DFT results

formula	symmetry	functional	result
PtAs	P6<sub>3</sub>/mmc, No. 194	PBEsol	D(E) averaged from about 0.4 eV below to about 0.4 eV above E<sub>F</sub> 0.496 states/eV per atom; highest Gamma-point phonon wavenumber of the calculated cell 225.8 cm⁻¹
Pb<sub>3</sub>CGe<sub>2</sub>	Cm, No. 8	r2SCAN	D(E) averaged from about 0.4 eV below to about 0.4 eV above E<sub>F</sub> 0.223 states/eV per atom
HfZr<sub>2</sub>N<sub>3</sub>	Cmcm, No. 63	PBEsol	D(E) averaged from about 0.4 eV below to about 0.4 eV above E<sub>F</sub> 0.310 states/eV per atom
ordered Pt<sub>2</sub>Ge<sub>0.5</sub>Si<sub>0.5</sub>	C2/m, No. 12	PBE	D(E) averaged from about 0.4 eV below to about 0.4 eV above E<sub>F</sub> 0.355 states/eV per atom